Compound & Symmetry & System & Method & Remark & Result \\
\hline
AlN & - & Ru migration by the interstitial mechanism, wurtzite, charge +2 & RPA+ on HSE06's orbitals & this method missed its lab check & activation energy for migration in the (0 0 1) plane 3.47 eV \\
SmCoO₃ perovskite & - & (010) facet, terminated by a half layer of Co, with O beneath, from the bulk band edges & r2SCAN+U & 4f levels left out & E_vac − E_CBM 4.56 eV \\
diamond-cubic Ge & Fd-3m & B on Ge's site next to interstitial O & DFT-HSE06 & - & μ_spin(q = -1) 0 μB \\
orthorhombic BaZnSnS₄ & Fdd2, orthorhombic & nickel replacing tin, Wyck. 16b, frac. coords. 0.07 0.38 0.29 & r2SCAN+rVV10 with HSE06 band edges & further charges may be stable & number of singly occupied orbitals in the +2 charge state 4; number of singly occupied orbitals in the +1 charge state 1; number of singly occupied orbitals in the -1 charge state 3; number of singly occupied orbitals in the -2 charge state 2 \\
tetragonal Ga₄GeSb₂Te & I-42m, tetragonal & antimony on the germanium site & DD-RSH-CAM & - & (+/0) thermodynamic transition level above the valence band edge 0.92 eV; (+/0) thermodynamic transition level below the conduction band edge 0.00 eV \\
Mg₀.₁₂₅Cu₀.₈₇₅WO₄ & P2/c, monoclinic & disordered solid solution & DFT-r2SCAN & The cell didn't keep the structure that is given, since it was strained by 7%, so its values are those of a distorted form & avg. interatomic distance for bonded Mg–O pairs 2.13 Å; avg. interatomic distance for bonded Cu–O pairs 2.11 Å \\
tetragonal AgMg₂GaS₄ & I-42m, tetragonal & (001) facet, terminated by a half layer of Mg, with 2 S beneath & DFT-r2SCAN & - & shift of the outer Mg atoms toward the vacuum, relative to the slab midplane -1.99 Å \\
B1 CaS & - & (210) facet, terminated by a half layer of CaS, with CaS beneath & DFT-r2SCAN & - & surface energy 0.85 J/m^2 \\
YbNi4Cd & F-43m & (110) surface, ending in half a plane of Ni over YbNi2Cd & DFT-r2SCAN & - & directionally averaged tensile surface stress 1.0 N/m \\
hexagonal CsCdBr₃ & P6₃/mmc, hexagonal & indium replacing cadmium & r2SCAN+rVV10 with HSE06 band edges & further charges may be stable & full width at half maximum of the emission band at 300 K for hole capture at charge -1 0.58 eV \\
antiperovskite Mn4N & Pm-3m & dilute Al solute & DFT-r2SCAN & it replaces Mn & dissolution enthalpy under solute-saturated conditions 1.31 eV; volume difference relative to the pure host -1.7 Å³ per solute atom; impurity moment μ_imp -0.3 μB \\
romarchite (SnO) & - & nitrogen replacing oxygen, in the growth regime where the defect forms most readily & r2SCAN+rVV10 with HSE06 band edges & - & formation energy (charge 0, Fermi level at VBM) 1.29 eV; formation energy (charge -1, Fermi level at VBM) 1.41 eV \\